DFT-PBEsol run on ScNbPt₂Sn₂ (100) in Pmn2₁, orthorhombic, 8.8-Å-thick slab finished: CBM depth below vacuum = 4.12 eV